First-principles data

## Hf2Ga [I4/mcm, No. 140], (101) face, 4.2 Å film
PET-OMat-S (machine-learned potential) results
surface energy per unit area: 1.74 J/m^2

## PtAu2Cu9 [P-3m1, No. 164], (0001) face, 19.2 Å film
GGA-PBEsol results
surface energy per unit area: 1.51 J/m^2

## SiO2 [Pna21], (010) surface, 17.8 Å film
MACE-MPA-0 (machine-learned potential) results
surface energy per unit area: 1.87 J/m^2
experimental value: SiO2 (amorphous): mean surface energy = 0.259 J/m² (296 K, surface in air, HF solution calorimetry)

## cubic Mg2Ge, (111) face, 11.1 Å film
rSCAN results
surface energy per unit area: 0.63 J/m^2

## Au2O3 [Fdd2, No. 43], (010) face, 9.6 Å film
GGA-PBEsol results
surface energy per unit area: 1.31 J/m^2

## β-Si3N4, (0001) face, 7.3 Å film
LDA results
remark: doubtful: it includes the strain energy of another functional's geometry
surface energy per unit area: 3.14 J/m^2
experimental value: Si3N4 (phase not stated): mean surface energy = 1.8 J/m² (clean powder)

## Ba2OS [P3m1], (11-20) surface, 9.2 Å film
LDA results
remark: doubtful: it includes the strain energy of another functional's geometry
surface energy per unit area: 0.26 J/m^2

## LaScTe [P4/nmm, No. 129], (100) face, 4.4 Å film
GGA-PBE results
surface energy per unit area: 0.86 J/m^2

## YGaPb [P-62m], (10-10) surface, 13.3 Å film
SevenNet-0 (machine-learned potential) results
surface energy per unit area: 0.70 J/m^2

## Sn4Ge3 [C2/m], (001) surface, 12.3 Å film
GGA-PBEsol results
remark: doubtful: it includes the strain energy of another functional's geometry
surface energy per unit area: 0.45 J/m^2

## TaNbAsP [Imm2], (010) surface, 6.8 Å film
vdW-DF-cx results
remark: doubtful: it includes the strain energy of another functional's geometry
surface energy per unit area: 2.80 J/m^2

## Na3Sn [I4/mmm, No. 139], (100) face, 4.8 Å film
r2SCAN+SOC results
remark: doubtful: it includes the strain energy of another functional's geometry
surface energy per unit area: 0.27 J/m^2

## MoB4 [Immm], (110) surface, 10.1 Å film
MACE-MPA-0 (machine-learned potential) results
surface energy per unit area: 2.15 J/m^2

## Ru2Ni2Cu [C2/m, No. 12], (001) face, 16.1 Å film
PET-OMat-S (machine-learned potential) results
surface energy per unit area: 3.04 J/m^2

## lautite (CuAsS), (010) face, 7.7 Å film
SevenNet-l3i5 (machine-learned potential) results
surface energy per unit area: 0.29 J/m^2

## CoPd2Ni3 [Amm2], (010) surface, 7.5 Å film
GGA-PBE results
surface energy per unit area: 1.81 J/m^2

## Sr2ZrTiO6 [I4/m, No. 87], (100) face, 11.4 Å film
rigid-ion Morse (force field) results
surface energy per unit area: 1.73 J/m^2

## Al4AsSb3 [Cm, No. 8], (010) face, 6.4 Å film
GGA-PBEsol results
surface energy per unit area: 0.67 J/m^2

## fct CoPt, (110) face, 9.5 Å film
MEAM (force field) results
surface energy per unit area: 2.38 J/m^2

## Ni2GeSi [Pmc21], (010) surface, 5.6 Å film
PET-OMat-S (machine-learned potential) results
surface energy per unit area: 1.78 J/m^2

## HgZnSe2 [R3m, No. 160], (11-20) face, 8.3 Å film
LDA results
surface energy per unit area: 0.34 J/m^2

## Mg2CdZnO4 [Cm, No. 8], (010) face, 6.7 Å film
GGA-PBE results
surface energy per unit area: 0.96 J/m^2

## PtPdSi2 [Pmn21, No. 31], (100) face, 3.6 Å film
GGA-PBEsol results
surface energy per unit area: 1.44 J/m^2

## ZrTaC2 [R-3m, No. 166], (11-20) face, 9.6 Å film
PET-OMAD-S (machine-learned potential) results
surface energy per unit area: 3.57 J/m^2

## InAl4P5 [R3m, No. 160], (11-20) face, 5.9 Å film
PET-OMAD-S+D3(BJ) (machine-learned potential) results
surface energy per unit area: 1.23 J/m^2

## HfTiSi2 [P21/m, No. 11], (010) face, 5.6 Å film
optB88-vdW results
remark: doubtful: it includes the strain energy of another functional's geometry
surface energy per unit area: 1.96 J/m^2

## In2GaP3 [I-4m2, No. 119], (100) face, 10.1 Å film
SCAN results
remark: doubtful: it includes the strain energy of another functional's geometry
surface energy per unit area: 0.78 J/m^2

## NbSiAs [P4/nmm], (100) surface, 8.8 Å film
PET-MAD-S 1.6 (machine-learned potential) results
surface energy per unit area: 2.03 J/m^2

## Al3PAs2 [I-4m2, No. 119], (100) face, 5.9 Å film
PBE+D3 results
remark: doubtful: it includes the strain energy of another functional's geometry
surface energy per unit area: 0.99 J/m^2

## M'-YTaO4, (010) face, 16.3 Å film
GGA-PBE results
remark: doubtful: it includes the strain energy of another functional's geometry
surface energy per unit area: 0.60 J/m^2

## L10 NiFe [P4/mmm, No. 123], (110) face, 5.2 Å film
GGA-PBEsol results
surface energy per unit area: 2.74 J/m^2

## Nb4CoSi [P4/mcc], (101) surface, 5.8 Å film
PET-OMAD-S (machine-learned potential) results
surface energy per unit area: 2.44 J/m^2